Computed values

With PET-OMAD-S (machine-learned potential), we obtain for AlGaNAs [P1, triclinic] an energy relative to the Cm order with 67% unlike pairs of -0.142 meV/atom.